Computed values

Within HISS, monoclinic Ag2Cr2SbS6 (010) (space group C2/m, No. 12) (5.4 Å film) is found to have a highest spin magnetic moment among all atomic sites of 2.889 μB.